Ca2ZrVO6 in P21/c by r2SCAN+U shifted to the HSE06 gap → n(0) 2.15, high-frequency dielectric constant 4.61, refractive index at a wavelength of 589 nm 2.25, Δn(λ → ∞) 0.060, birefringence Δn at 589 nm 0.071, E_onset (direct absorption, α = 1/μm) 2.74 eV
K2TaPN4 in I-4 by r²SCAN → hole effective mass in the ab plane 0.97 m_e, effective mass of holes in the c direction 1.6 m_e
K3PaF8 in I4/mmm by r²SCAN → average volume per atom 17.2 A^3/atom
C6H8N3O9PPb in P-1 by r2SCAN+rVV10 → occupation n_3p per P atom 1.3, barycentre of the filled part of the P 3p band referenced to the valence band edge Ev -5.11 eV, occupation n_2p per O atom 4.6, barycentre of the filled part of the O 2p band referenced to the valence band edge Ev -2.95 eV, occupation n_2p per N atom 2.4, barycentre of the filled part of the N 2p band referenced to the valence band edge Ev -7.05 eV
Ca2Pd3Sb2 in C2/m by r²SCAN → incompressibility 77 GPa
Fe3Ni12Ga in P4/mmm by r²SCAN → avg. Bader vol. (Fe) 10.1 Å3, avg. Bader vol. (Ni) 11.1 Å3, avg. Bader vol. (Ga) 11.0 Å3
BaCaTa2O7 in Immm by HSE06 → calculated band gap 3.86 eV
SrV(BO3)2 in P-1 by r2SCAN+U → net magnetic moment μ 0.00 Bohr magnetons per atom